amorphous hydrogenated silicon carbonitride (a-SiCN:H) containing 39 at.% hydrogen (Si₃₆N₂₂C₂₈H₅₄ model), reaction Si-C + HBr → Si-Br + H-C of one molecule with one Si-C bond, at one 1.89 Å bond picked as typical, with the attacked Si bonded to 3 N and 1 C, and the leaving C to 2 H and 2 Si at angles of 107°, 110° and 115° to the bond, before the molecule comes by r2SCAN+rVV10 (remark: the glass is a bond-switching model) → partial charge of the attacked silicon from Bader analysis 3.00 e, partial charge (Bader) on the leaving C -1.45 e
Si₄O₅N₂ glass, reaction Si-O + H2O → Si-OH + H-O of one molecule with one Si-O bond, at one 1.67 Å bond picked for a low product, with the attacked Si bonded to 3 O and 1 N, and the leaving O to 2 Si at an angle of 91° to the bond, in the product by r2SCAN+rVV10 (remark: a learned potential made the glass) → partial charge of the attacked silicon from Bader analysis 3.23 e, partial charge (Bader) on the leaving O -1.46 e, net Bader charge on the reacting molecule's O -1.46 e, transferred-H Bader charge 0.65 e
porous OSG (SiCOH) with CH3/Si = 2/3 (Si₂₇C₁₈O₄₅H₅₄ cell), reaction Si-O + HBr → Si-Br + H-O of one molecule with one Si-O bond, at one 1.63 Å bond picked for a low product, with the attacked Si bonded to 3 O and 1 C, and the leaving O to 2 Si at an angle of 151° to the bond, in the product by r2SCAN+rVV10 (remark: the glass is a bond-switching model) → partial charge of the attacked silicon from Bader analysis 3.02 e, partial charge (Bader) on the leaving O -1.47 e, net Bader charge on the reacting molecule's Br -0.71 e, transferred-H Bader charge 0.64 e
Si₂N₂O glass, reaction Si-O + HCl → Si-Cl + H-O of one molecule with one Si-O bond, at one 1.64 Å bond picked as typical, with the attacked Si bonded to 1 O and 3 N, and the leaving O to 2 Si at an angle of 126° to the bond, before the molecule comes by r2SCAN+rVV10 (remark: a learned potential made the glass) → partial charge of the attacked silicon from Bader analysis 3.12 e, partial charge (Bader) on the leaving O -1.63 e
CH₂-bridged OSG (SiCOH) with CH₂ at 25% of the bridging sites (modeled as Si₃₂C₁₆O₄₈H₃₂), reaction Si-O + HCl → Si-Cl + H-O of one molecule with one Si-O bond, at one 1.62 Å bond picked as typical, with the attacked Si bonded to 3 O and 1 C, and the leaving O to 2 Si at an angle of 142° to the bond, with the molecule beside it, before it reacts by r2SCAN+rVV10 (remark: the glass is a bond-switching model) → partial charge of the attacked silicon from Bader analysis 3.17 e, partial charge (Bader) on the leaving O -1.64 e, net Bader charge on the reacting molecule's Cl -0.46 e, transferred-H Bader charge 0.42 e
Si₃₀C₁₀O₅₅H₃₀ model of organosilicate glass (SiCOH) with a methyl-to-silicon ratio of 1:3, reaction Si-CH3 + H2 → Si-H + CH4 of one molecule with one Si-CH3 bond, at one 1.84 Å bond picked as typical, with the attacked Si bonded to 3 O and 1 C, and the leaving C to 3 H and 1 Si at angles of 111°, 111° and 111° to the bond, with the molecule beside it, before it reacts by r2SCAN+rVV10 (remark: the glass is a bond-switching model) → partial charge of the attacked silicon from Bader analysis 3.16 e, partial charge (Bader) on the leaving C -0.75 e, AIM charge on the attacking hydrogen atom from the reactant molecule 0.01 e, transferred-H Bader charge -0.01 e
amorphous SiN:H containing 20 at.% hydrogen (modeled as Si₄₄N₆₂H₂₆), reaction Si-H + H2S → Si-SH + H2 of one molecule with one Si-H bond, at one 1.48 Å bond picked for a low transition state, with the attacked Si bonded to 1 H and 3 N, and the leaving H to 1 Si, in the product by r2SCAN+rVV10 (remark: the glass is a bond-switching model; other bonds change too) → partial charge of the attacked silicon from Bader analysis 2.99 e, net Bader charge on the reacting molecule's S -0.77 e
amorphous Si₂₈B₂₄N₅₄C₈H₁₀ cell representing SiBCN with 8 at.% H, reaction Si-N + H2O → Si-OH + H-N of one molecule with one Si-N bond, at one 1.71 Å bond picked as typical, with the attacked Si bonded to 3 N and 1 C, and the leaving N to 1 H and 2 Si at angles of 114° and 128° to the bond, with the molecule beside it, before it reacts by r2SCAN+rVV10 (remark: the glass is a bond-switching model) → partial charge of the attacked silicon from Bader analysis 3.03 e, partial charge (Bader) on the leaving N -2.00 e, net Bader charge on the reacting molecule's O -1.25 e, transferred-H Bader charge 0.61 e
hydrogenated amorphous SiC with 42 atomic percent hydrogen (simulated as Si₄₀C₄₄H₆₀), reaction Si-H + H2O → Si-OH + H2 of one molecule with one Si-H bond, at one 1.48 Å bond picked as typical, with the attacked Si bonded to H at 1.48, C at 1.92, C at 1.93 and C at 2.03 Å, and the leaving H to 1 Si, at the transition state by r2SCAN+rVV10 (remark: the glass is a bond-switching model) → partial charge of the attacked silicon from Bader analysis 2.66 e, partial charge (Bader) on the leaving H -0.52 e, net Bader charge on the reacting molecule's O -1.31 e, transferred-H Bader charge 0.43 e
H-free a-SiO_xC_y with 9 at.% C (cell composition Si₄₂C₁₀O₆₄), reaction Si-C + NH3 → Si-NH2 + H-C of one molecule with one Si-C bond, at one 1.97 Å bond picked as typical, with the attacked Si bonded to 3 O and 1 C, and the leaving C to 4 Si at angles of 100°, 110° and 111° to the bond, before the molecule comes by r2SCAN+rVV10 (remark: the glass is a bond-switching model) → partial charge of the attacked silicon from Bader analysis 3.12 e, partial charge (Bader) on the leaving C -2.72 e
La₂Si₂O₇ glass, reaction Si-O + H2O → Si-OH + H-O of one molecule with one Si-O bond, at one 1.6 Å bond picked as typical, with the attacked Si bonded to 4 O, and the leaving O to 1 Si and 2 La at angles of 124° and 134° to the bond, at the transition state by r2SCAN+rVV10 (remark: a learned potential made the glass; other bonds change too; the highest of 3 saddles; a higher saddle may lie on the way) → partial charge of the attacked silicon from Bader analysis 3.21 e, partial charge (Bader) on the leaving O -1.34 e, net Bader charge on the reacting molecule's O -1.49 e, transferred-H Bader charge 0.60 e
fluorosilicate glass (SiOF) with 7% F (modelled as Si36F8O68), reaction Si-F + HF → Si-F + HF of one molecule with one Si-F bond, at one 1.58 Å bond picked for a low transition state, with the attacked Si bonded to F at 1.58, O at 1.60, O at 1.61 and O at 1.61 Å, and the leaving F to Si at 1.58 Å, the 2nd of 2 such, with the molecule beside it, before it reacts by r2SCAN+rVV10 (remark: the glass is a bond-switching model) → partial charge of the attacked silicon from Bader analysis 3.28 e, partial charge (Bader) on the leaving F -0.85 e, net Bader charge on the reacting molecule's F -0.78 e, transferred-H Bader charge 0.76 e
amorphous hydrogenated silicon-rich nitride (SiN:H) with 13 atomic percent hydrogen (simulation cell Si₅₂N₅₆H₁₆), reaction Si-N + HF → Si-F + H-N of one molecule with one Si-N bond, at one 1.78 Å bond picked for a low transition state, with the attacked Si bonded to 3 N and 1 Si, and the leaving N to 3 Si at angles of 103° and 113° to the bond, at the transition state by r2SCAN+rVV10 (remark: the glass is a bond-switching model; the attacked bond doesn't fully break) → partial charge of the attacked silicon from Bader analysis 2.68 e, partial charge (Bader) on the leaving N -2.22 e, net Bader charge on the reacting molecule's F -0.79 e, transferred-H Bader charge 0.65 e
amorphous Si₄₀O₄₀N₁₈C₁₀H₁₄ cell representing SiOCN with 11 at.% H, reaction Si-O + H2 → Si-H + H-O of one molecule with one Si-O bond, at one 1.66 Å bond picked for a low product, with the attacked Si bonded to 2 O, 1 N and 1 C, and the leaving O to 2 Si at an angle of 172° to the bond, at the transition state by r2SCAN+rVV10 (remark: the glass is a bond-switching model) → partial charge of the attacked silicon from Bader analysis 3.03 e, partial charge (Bader) on the leaving O -1.50 e, AIM charge on the attacking hydrogen atom from the reactant molecule -0.46 e, transferred-H Bader charge 0.39 e
PSG with a 1:8 P:Si atomic ratio (modeled as Si₃₂P₄O₇₄), reaction Si-O + H2O → Si-OH + H-O of one molecule with one Si-O bond, at one 1.62 Å bond picked as typical, with the attacked Si bonded to 4 O, and the leaving O to 2 Si at an angle of 137° to the bond, in the product by r2SCAN+rVV10 (remark: the glass is a bond-switching model) → partial charge of the attacked silicon from Bader analysis 3.25 e, partial charge (Bader) on the leaving O -1.50 e, net Bader charge on the reacting molecule's O -1.50 e, transferred-H Bader charge 0.69 e
amorphous Hf2Si2O5N2, reaction Si-O + H2O → Si-OH + H-O of one molecule with one Si-O bond, at one 1.59 Å bond picked as typical, with the attacked Si bonded to 4 O, and the leaving O to 1 Si and 1 Hf at an angle of 129° to the bond, in the product by r2SCAN+rVV10 (remark: a learned potential made the glass; other bonds change too; the attacked bond doesn't fully break) → partial charge of the attacked silicon from Bader analysis 3.25 e, partial charge (Bader) on the leaving O -1.40 e, net Bader charge on the reacting molecule's O -1.45 e, transferred-H Bader charge 0.64 e
SiO₂ glass, reaction Si-O + H2O → Si-OH + H-O of one molecule with one Si-O bond, at one 1.63 Å bond picked as typical, with the attacked Si bonded to 4 O, and the leaving O to 2 Si at an angle of 142° to the bond, at the transition state by r2SCAN+rVV10 (remark: a learned potential made the glass) → partial charge of the attacked silicon from Bader analysis 3.26 e, partial charge (Bader) on the leaving O -1.53 e, net Bader charge on the reacting molecule's O -1.39 e, transferred-H Bader charge 0.68 e
BPSG dielectric containing three boron and two phosphorus atoms per 14 silicon atoms (represented by Si₂₈B₆P₄O₇₅), reaction Si-O + H2O → Si-OH + H-O of one molecule with one Si-O bond, at one 1.65 Å bond picked for a low product, with the attacked Si bonded to 4 O, and the leaving O to 1 P and 1 Si at an angle of 137° to the bond, at the transition state by r2SCAN+rVV10 (remark: the glass is a bond-switching model) → partial charge of the attacked silicon from Bader analysis 3.27 e, partial charge (Bader) on the leaving O -1.52 e, net Bader charge on the reacting molecule's O -1.42 e, transferred-H Bader charge 0.68 e
hydrogenated amorphous silicon carbonitride (SiCN:H) with 21% H (modelled as Si46N32C26H28), reaction Si-C + HF → Si-F + H-C of one molecule with one Si-C bond, at one 2.03 Å bond picked for a low transition state, with the attacked Si bonded to 2 N and 2 C, and the leaving C to 4 Si at angles of 112°, 121° and 131° to the bond, at the transition state by r2SCAN+rVV10 (remark: the glass is a bond-switching model) → partial charge of the attacked silicon from Bader analysis 2.78 e, partial charge (Bader) on the leaving C -2.33 e, net Bader charge on the reacting molecule's F -0.78 e, transferred-H Bader charge 0.52 e
Si₃N₄ glass, reaction Si-N + HF → Si-F + H-N of one molecule with one Si-N bond, at one 1.78 Å bond picked for a low transition state, with the attacked Si bonded to 4 N, and the leaving N to 3 Si at angles of 116° and 125° to the bond, with the molecule beside it, before it reacts by r2SCAN+rVV10 (remark: a learned potential made the glass) → partial charge of the attacked silicon from Bader analysis 3.06 e, partial charge (Bader) on the leaving N -2.29 e, net Bader charge on the reacting molecule's F -0.81 e, transferred-H Bader charge 0.67 e